We ran DD-r2SCANH with spin-orbit coupling on ferroelectric LiNbO₃ and found that its offset of the lowest direct gap above the band gap computed with DD-r²SCANH is 0.09 eV.
When Tl₂CuMgScTe₄ in R3m, no. 160 is calculated with HSE06, the theoretical minimum vertical gap between the valence and conduction bands is 1.51 eV.
We ran TASK on Ca₃AgHClF₃ in Imm2, no. 44 and found that its theoretical offset of the lowest direct gap above the band gap from the TASK meta-GGA is 0.78 eV.
We ran r2SCAN+D4 on HfTe in P-3m1, no. 164 and found that its density is 10.90 g/cm³, its ΔE vs. competing phases is 209 meV/atom and its DOS at the Fermi level is 0.46 per eV per atom.
We ran r2SCAN on Mg₅Al₆O₁₄ in C2/m, no. 12 and found that its shear modulus of elasticity is 117 GPa and its Young's modulus (Y) is 289 GPa.
We ran Boltzmann equation in r2SCAN on MoN₂ in P-6m2, no. 187 and found that its relative coherence contribution to the lattice thermal conductivity at 300 K (r2SCAN) is 0.00 %, its max-to-min anisotropy ratio of the phonon thermal conductivity at 300 K from r²SCAN BTE calculations is 1.26, its lowest principal lattice thermal conductivity at 300 K from the phonon Boltzmann equation with r2SCAN force constants is 143.20 W/m·K, its mean relative phonon linewidth at 300 K (r2SCAN) is 0.2 % and its orientation-averaged phonon thermal conductivity at 300 K from r²SCAN Boltzmann transport calculations is 155.81 W/m·K.
When Ca3Ga2Si3O12 in Ia-3d is calculated with r2SCAN, the −ΔE_rxn with H2O(s) is 0.01 eV per molecule and the mass of H₂O taken up from ice in the first step relative to the material's initial mass is 20.2 %.
When the NiSb₂O₆ (110) surface in P4₂/mnm, no. 136 is calculated with r2SCAN+U, the surface energy is 1.4 J/m^2.
We ran r2SCAN+rVV10 on Zn₂InPSe₂ in P3m1, no. 156 and found that its formation energy is -0.7 eV atom⁻¹.
We ran r2SCAN on β-Ge₃N₄ (temperature: 300) and found that its maximum directional lattice thermal conductivity at 300 K from the Boltzmann transport equation with r2SCAN is 103.30 W/m·K, its lattice contribution to the thermal conductivity at 300 K (directional average, single isotope per element, r2SCAN + BTE) is 68.47 W/m·K, its four-phonon contribution to the total scattering rate of heat-carrying phonons at 300 K (BTE, r2SCAN) is 5.9 %, its phonon mean free path at 50% cumulative lattice thermal conductivity at 300 K (BTE, r2SCAN) is 85.6 nm, its r2SCAN-BTE κl ∥ a at 300 K is 37.03 W/m·K and its BTE-calculated b-direction phonon thermal conductivity κph at 300 K in r2SCAN is 37.03 W/m·K.
When Sr₂N in P-3m1, no. 164 is calculated with r2SCAN, the intrinsic (phonon-limited) resistivity along the easy transport direction at 300 K is 5.24 μΩ·cm.
We ran r2SCAN on Sr₄V₃C₃Cl₄F₄ in Cmcm, no. 63 and found that its volume is 17 Å³/atom.
When SrTa₂O₆ in P-31m, no. 162 is calculated with r2SCAN, the formation energy is -3.3 eV atom⁻¹.
When the (110) surface of ScTiPd6 in Fm-3m is calculated with r2SCAN, the work function Φ is 4.2 eV.
We ran r2SCAN on NaHf(CN₂)N in Cmme, no. 67 and found that its formation energy is -0.8 eV atom⁻¹.
When the CrB-type YGe (111) surface in Cmcm, no. 63 is calculated with r2SCAN, the work function Φ is 3.7 eV.